Simulation summary

r2SCAN meta-GGA run on monoclinic Bi4Ni2O9 [P21/c, No. 14] finished: shear modulus = 53 GPa, Young's modulus (Y) = 137 GPa
r²SCAN+D4 run on orthorhombic GeSbSe [P2221, No. 17] finished: density ρ = 5.18 g/cm^3
r2SCAN meta-GGA run on orthorhombic Sc3Se4 [Cmmm, No. 65] finished: compression modulus = 66 GPa
r2SCAN meta-GGA run on monoclinic YbRu2Ir2Sb12 [C2/m, No. 12] finished: shear modulus = 64 GPa, Young's modulus (Y) = 160 GPa
r2SCAN meta-GGA run on tetragonal Sm2IrO6 [I41/a, No. 88] finished: mean atomic volume = 13.8 Å³ per atom
DFT (PBEsol) run on tetragonal ZrMoGe [I4/mmm, No. 139] finished: net spin moment = 0.00 μB/atom
r2SCAN meta-GGA run on hexagonal MgReC2 [P63/mmc, No. 194] finished: √⟨v_F²⟩ = 3.61 10⁵ m/s, plasma frequency along the a axis = 4.27 eV, Drude plasma frequency for E ∥ b = 4.27 eV, c-axis plasma frequency = 3.63 eV
r²SCAN+rVV10 run on orthorhombic ordered Mg0.75Cd0.25Sb2 [C222, No. 21] finished: phonon thermal conductivity κph in the direction where it is highest, from the Boltzmann equation with r2SCAN at 300 K = 2.89 W/mK